According to r²SCAN+rVV10, TaSbO4 in Pbcn, No. 60 has a formation energy of -2.33 eV per atom. According to r2SCAN, SrHfAs2 in R-3m, No. 166 has a formation energy of -1.33 eV per atom. According to r²SCAN+U, Ca2Nd2FeNb3O14 in P2/c, No. 13 has a formation energy of -3.22 eV per atom. At the r2SCAN level, Al4B6O15 in R3, No. 146 shows a formation energy of -2.88 eV per atom. According to r2SCAN, Sr2GaTaO6 in I4/m, No. 87 has a formation energy of -3.05 eV per atom. According to r²SCAN+rVV10, SrGaAlSe4 in P4/nbm, No. 125 has a formation energy of -1.34 eV per atom. At the r²SCAN+U level, SrNi2V2O8 in I41cd, No. 110 shows a formation energy of -2.29 eV per atom. According to r2SCAN, YZr3N4 in Cmmm, No. 65 has a formation energy of -1.94 eV per atom. At the r2SCAN level, Ce2Co3Ru in R-3m, No. 166 shows a formation energy of -0.19 eV per atom. According to r2SCAN, Tl2Pt5S6 in P21/c, No. 14 has a formation energy of -0.55 eV per atom. At the r²SCANh level, YCu16In7Al8Se16S16 in P1, No. 1 shows a formation energy of -0.82 eV per atom. According to r²SCAN+rVV10, antiperovskite Y3TlC has a formation energy of -0.66 eV per atom.